First-principles data

When a loss peak (mostly the symmetric C-H stretch of CH3 bonded to Al and Ir) in the infrared difference spectrum (after less before, reacting groups only, field normal to the surface, 20 cm-1 line width) of the step Cl* + AlMe2* → AlMe2Cl (earlier: AlMe2Cl monomer dissociates at its bond to Cl) on bare Ir(111) surface (1.0 nm² surface cell) is calculated with r²SCAN+rVV10 (remark: not checked against measurements; the product may have lower forms), the infrared intensity lost (per cell, as that of one line of the same height) is 5.1 km/mol.

We ran hybrid DFT (HSE06) on Al on Si's site next to N on O's site in ZrSiO4 (space group I41/amd) (charge +3, spin 1/2, about C1 symmetry, nucleus: O with 1 N at 1.16 Å and 2 Zr at 2.44 to 2.65 Å, 1.16 Å from the atom with the most spin) and found that its principal ¹⁷O hyperfine value (smallest in size) is 27.7 MHz, its principal ¹⁷O hyperfine value (middle in size) is 41.0 MHz, its principal ¹⁷O hyperfine value (largest in size) is -105 MHz and its core-polarization part of the isotropic ¹⁷O hyperfine coupling is 32.5 MHz.

We ran PBEsol on HSE06 geometries on N on O's site next to N on O's site in cubic Y2O3 (space group Ia-3) (charge +2, spin 1, about C2 symmetry) (remark: such values missed their lab check; not corrected for spin contamination; values under 150 MHz may be the supercell's) and found that its zero-field splitting D (spin-spin part only) is 17131 MHz and its size of the zero-field splitting E (spin-spin part only) is 101 MHz.

When a Ga atom (neighbours O at 1.80, 1.85, 1.85 and 1.86 Å; nearest metal In at 2.98 Å; 3.42 Å from the defect) at an O vacancy (charge +2; the missing O was bonded to 2 Ga and 1 Zn; nearest metals Ga at 1.7 Å, Ga at 2.3 Å, Zn at 2.5 Å, Ga at 3.4 Å and Zn at 3.7 Å) in amorphous In-Ga-Zn-O (In:Ga:Zn = 2:3:1) is calculated with HSE06 ΔSCF on r²SCAN geometries (remark: not checked against measurements; a learned potential made the glass; includes a lasting rearrangement of the glass; without the cell's charged background, about 0.2 eV higher per unit of positive charge), the core-level Ga 2p binding-energy shift (relative to its element's mean in the defect-free film) is -0.02 eV.

We ran hybrid DFT (HSE06) on interstitial H near the interface of Al2O3 on As-terminated GaAs(001) (7.3 Å into the GaAs from interface 2, the lower As-terminated (001) face of GaAs against Al2O3, bonded to 1 As + 1 Ga at charge +1, bonded to 1 Ga at charge -1) (remark: one site in one model) and found that its net spin moment (charge state +1) is 0.00 μB, its length of the H atom's shortest bond, to As (charge state +1) is 1.531 Å and its intrinsic atomic orbital (IAO) charge of the H atom (charge state +1) is -0.04 e.

We ran optB88-vdW//rev-vdW-DF2 on Sc(Me-amd)Cp2 adsorbed on Sc/Si-terminated ScSi(010) (axes c < a < b) (Me-amd: N,N'-dimethylacetamidinate) (remark: the same calculation in rev-vdW-DF2 missed its lab check; an adsorbate's ring lies on the surface, and has nearly left its metal; some starts fell apart, so it may be short-lived) and found that its adsorption energy (negative if bound) is -2.80 eV and its formation energy (against Sc(s), CH4(g), NH3(g) and H2(g)) is 9.35 eV.

We ran HSE06-D3(BJ)//r²SCAN+rVV10 on the reaction O-H* + AlMe2(OiPr) → O-AlMe(OiPr)* + CH4 (first ligand exchange) on chlorinated α-Al2O3(0001) (terminal Cl: 5.1 per nm², bridging OH: 5.1 per nm²) (1.37 nm² supercell) (remark: r2SCAN+rVV10 missed its lab check on barriers) and found that its activation barrier (from the adsorbed state) is 1.20 eV, its transition-state energy (relative to the separated reactants) is -0.23 eV, its reverse barrier (from the adsorbed products) is 2.29 eV and its overall barrier (largest rise from any state to a later one, desorption included) is 1.20 eV.

When N(CH3)4⁺-assisted Si–Ge cleavage by aqueous OH⁻ in the Si(GeH3)3-GeH3 model of SiGe (microsolvated by 3 additional H2O, c(preassociated etchant) = 1 mol/L, associative path) is calculated with ωB97M-V/SMD//B3LYP-D4 (remark: this method missed its lab check; ωB97M-V's barriers for Ge and SiGe are far above those from measured etch rates), the gas-phase electronic part of the Gibbs energy barrier at 25 °C is -43.6 kJ/mol, the continuum solvation part of the Gibbs energy barrier at 25 °C is 20.6 kJ/mol, the zero-point part of the Gibbs energy barrier at 25 °C is 8.9 kJ/mol, the thermal enthalpy part of the Gibbs energy barrier at 25 °C is -1.3 kJ/mol and the entropic (-TΔS) part of the Gibbs energy barrier at 25 °C is 59.6 kJ/mol.

We ran DFT (PBEsol) on the band of the skeletal bend at C bonded to Mo and O (mixed with the skeletal bend at Mo bonded to five C and N; one mode per cell) at the reacting site after the step Mo(CO)6 → Mo(CO)5* + CO on β-Si3N4(0001) surface terminated with 6.0 NH2 and 6.0 NH per nm² (1.5 nm² surface cell) (remark: such values missed their lab check in r2SCAN+rVV10; the product may have lower forms) and found that its harmonic wavenumber is 476 cm-1.

We ran DFT (r2SCAN) on Al3Sc (space group Pm-3m, #221) (L1_2 phase, under uniaxial tensile stress along [211]) (remark: past the first instability in r2SCAN) and found that its transverse strain (perpendicular to the load and to [01-1], at 17.5% tensile strain) is -3.4 %, its transverse strain (perpendicular to the load and to [01-1], at 20% tensile strain) is -3.8 %, its transverse strain (perpendicular to the load and to [01-1], at 22.5% tensile strain) is -4.3 %, its transverse strain (perpendicular to the load and to [01-1], at 25% tensile strain) is -4.9 % and its transverse strain (perpendicular to the load and to [01-1], at 27.5% tensile strain) is -5.6 %.

When silicon substituting for hafnium adjacent to a vacant oxygen site in ordered Hf0.5Zr0.5O2 (space group Pc, #7) (polar orthorhombic phase, Hf and Zr in alternate (001) planes, charge -1, spin 1/2, on the O site with 2 Hf and 1 Zr at a mean 2.11 Å, about C1 symmetry, nucleus: Hf with 6 O at 2.01 to 2.28 Å, 3.29 Å from the atom with the most spin) is calculated with hybrid DFT (HSE06), the net spin on the atom (in its Voronoi cell) is 0.062 electrons, the net s spin on the atom (in its PAW sphere) is 0.001 electrons, the net p spin on the atom (in its PAW sphere) is 0.002 electrons and the net d spin on the atom (in its PAW sphere) is 0.036 electrons.

We ran r²SCAN + T-matrix and Boltzmann transport on carbon substituting for tellurium in ZnTe (-2 charge state, 1 × 10²⁰ defects per cm³, at 300 K within the relaxation time approximation, excluding scattering by free carriers) (remark: this method missed its lab check on dopants that give free carriers; the defect's scattering is probably a little low) and found that its phonon frequency (below which 50% of the heat is carried) is 0.90 THz and its phonon mean free path (below which 50% of the heat is carried) is 380 nm.